Simulation summary

| Crystal | Symmetry | Case | Theory | Remark | Result | experiment |
|---|---|---|---|---|---|---|
| Mn3Ir | P63/mmc | -1.5% uniaxial strain along [1-100] | DFT-PBE | - | a-axis lattice constant 5.116 Å; unit-cell parameter c 4.052 Å; mass density 12.78 g/cm3; average nearest-neighbor distance ⟨dNN⟩ 2.449 Å; shortest bond length from Mn to its first coordination sphere 2.413 Å; maximum distance from Mn to its first-shell neighbors 2.766 Å | unstrained Mn3Ir (L12 (AuCu3 type), Pm-3m): density 11070 kg/m³ |
| Li2PbGeS4 | I-4 | ε_biax = -3% in the (001) plane, all other strains zero | DFT-PBEsol | - | computed smallest direct gap 1.585 eV | - |
| Ag3Cu3Sn2 | Amm2 | (010) in-plane biaxial strain of -1% | PET-OMat-S (machine-learned potential) | - | total energy per atom referenced to zero strain 1.113 meV per atom; mean in-plane stress σ∥ (positive = tensile) -0.824 GPa | - |
| CdZn3Te4 | P3m1 | - | SevenNet-l3i5+D3(BJ) (machine-learned potential) | - | cell volume per atom 29.9 A^3/atom | - |
| Ti7C2N5 | C2/m | ordering with C2/m symmetry, 43% of pairs unlike | optB88-vdW | doubtful: it includes the strain energy of another functional's geometry | E_f -1.73 eV atom⁻¹ | - |
| GaAlB2N4 | Amm2 | - | SevenNet-l3i5+D3(BJ) (machine-learned potential) | - | VRH shear modulus G 158.7 GPa; Hill Young's modulus EH 394.9 GPa; Poisson's ratio (Hill) 0.244; empirically estimated Vickers hardness 23.96 GPa; longitudinal sound speed in the polycrystalline material 10.33 km s⁻¹; transverse elastic wave velocity in the polycrystal 6.012 km s⁻¹ | - |
| Pb3ZrNb2O9 | P4/mmm | (001) in-plane biaxial strain of +2% | DFT-PBEsol | - | N(E) within ~0.4 eV of EF 0.315 states/eV per atom; total energy per atom referenced to zero strain 11.65 meV per atom; mean in-plane stress σ∥ (positive = tensile) 6.936 GPa | - |
| VHfSi2 | P21/m | - | PET-MAD-S 1.6 (machine-learned potential) | without LO-TO splitting | ω_max(Γ) 456 cm-1 | - |
| MnNiAgGa | P4mm | - | DFT-PBE | - | N(E) within ~0.2 eV of EF 0.577 states/eV per atom; mean magnitude of the group velocity on the Fermi surface 3.715 10⁵ m/s; spin polarization near the Fermi level -31.38 %; highest spin moment of any atom 3.086 μB | - |
| Zr2SiGe | Pmmm | - | DFT-PBE | - | N(E) within ~0.2 eV of EF 0.405 states/eV per atom | - |
| Pb4HgSnTe6 | P-3m1 | - | DFT-PBE | - | lowest zone-center optical phonon frequency (negative if imaginary) 13.02 cm-1 | - |
| In7AlP6Sb2 | Pm | - | DFT-r2SCAN | - | cell volume per atom 27.2 A^3/atom | - |
| WCrO6 | Cmm2 | +5.4% shear strain between [010] and [001] | DFT-PBE | doubtful | conduction-band effective mass 1.05 m_0 | - |
| NbSiC2 | P3m1 | (0001) in-plane biaxial strain of -1.6% | DFT-PBE | - | N(E) within ~0.4 eV of EF 0.386 states/eV per atom; total energy per atom referenced to zero strain 7.600 meV per atom; mean in-plane stress σ∥ (positive = tensile) -6.162 GPa | - |
| TaVMoO8 | Cm | at 7.5 GPa | DFT-r2SCAN | - | a-axis lattice constant 19.74 Å; b-axis length 3.699 Å; unit-cell parameter c 3.853 Å; mass density 5.383 g/cm3; average nearest-neighbor distance ⟨dNN⟩ 1.783 Å; shortest bond length from O to its first coordination sphere 1.610 Å | - |
| Te11Se | C2 | (001) in-plane biaxial strain of +1% | DFT-PBEsol | - | maximum distance from Te to its first-shell neighbors 2.935 Å; εzz (z normal to the (001) plane) -1.210 % | - |